Computed values

At the DFT (r2SCAN) level, an H atom (neighbours Zn at 1.80 Å (which has 4 O), In at 2.04 Å (5 O); nearest O at 2.31 and 2.46 Å) at interstitial H (charge 0; as H on metal; nearest metals Zn at 1.8 Å, In at 2.0 Å, Zn at 3.1 Å, In at 3.1 Å and Zn at 3.1 Å) in amorphous 4:2:3 indium-gallium-zinc oxide (remark: a learned potential made the glass; the structure isn't a minimum in HSE06; this form is never the stable one in HSE06) shows an isotropic ¹H HFCC of 595 MHz, a principal value of A(¹H) with the smallest magnitude of 592 MHz, an intermediate-magnitude principal value of the ¹H hyperfine tensor of 593 MHz and a largest-magnitude principal value of the ¹H hyperfine tensor of 599 MHz.
At the harmonic transition-state theory on rev-vdW-DF2 level, the reaction cyclo[C(CH2CH3)CH2CH2CHCH]* → EtCpH* + H* on Ru(10-11) (EtCpH: 1-ethylcyclopentadiene) (remark: this method missed its lab check on barriers) shows a log10(kf/s⁻¹) at 200 °C of 12.7, a log10(kf/s⁻¹) at 300 °C of 12.8, a log10(kf/s⁻¹) at 400 °C of 12.9 and a log10 of the reverse reaction rate per site in s⁻¹ at unit coverages and 300 °C of 6.7.